DFT results

Q: What does HISS give for hexagonal Ga2Pt4TaSc (space group P-6m2)?
A: The volume per atom is 16.4 Å3/atom.

Q: What does rev-vdW-DF2 give for monoclinic ZrSeTe (space group P21/m)?
A: The volume per atom is 28.0 Å3/atom.